According to DD-PBE0 on HSE06 geometries, interstitial Fe in monoclinic HfO2 (P21/c) (charge -1, spin 1/2, about C1 symmetry, nucleus: Hf with 7 O at 2.05 to 2.30 Å and 1 Fe at 2.62 Å, 2.62 Å from the atom with the most spin) (remark: hardly checked against measurements for such a metal; the orbital term is left out, and may be large; the isotropic part lacks core polarization) has an isotropic component of the ¹⁷⁷Hf hyperfine tensor of -19.9 MHz and a dipolar ¹⁷⁷Hf hyperfine coupling constant T (A∥ = a<sub>iso</sub> + 2T) of -2.99 MHz.